DFT results

Crystal & Space group & System & Functional & Remark & Result \\
\hline
monoclinic zirconium dioxide & - & (Hᵢ + Nb(Zr)) complex, charge 0 & DFT (r2SCAN) & such values missed their lab check, which had only other elements & initial-state Zr 3d BE shift vs. pristine bulk (one atom, 2.8 Å from defect center) 0.12 eV; initial-state Zr 3d BE shift vs. pristine bulk (one atom, 3.2 Å from defect center) -0.02 eV; initial-state Zr 3d BE shift vs. pristine bulk (one atom, 3.5 Å from defect center) 0.02 eV; initial-state Zr 3d BE shift vs. pristine bulk (one atom, 3.6 Å from defect center) 0.11 eV; initial-state Zr 3d BE shift vs. pristine bulk (one atom, 3.7 Å from defect center) 0.00 eV; initial-state Zr 3d BE shift vs. pristine bulk (one atom, 3.8 Å from defect center) -0.14 eV \\
HZO & Pc & (Vac(Hf) + Ta(Hf)) complex, polar orthorhombic phase, Hf and Zr in alternate (001) planes, charge -3 & DFT (r2SCAN) & such values missed their lab check, which had only other elements & initial-state Zr 3d BE shift vs. pristine bulk (one atom, 2.9 Å from defect center) -0.58 eV; initial-state Zr 3d BE shift vs. pristine bulk (one atom, 3.2 Å from defect center) -0.48 eV; initial-state Hf 4f BE shift vs. pristine bulk (one atom, 4.1 Å from defect center) -0.63 eV; initial-state Zr 3d BE shift vs. pristine bulk (one atom, 4.8 Å from defect center) -0.72 eV \\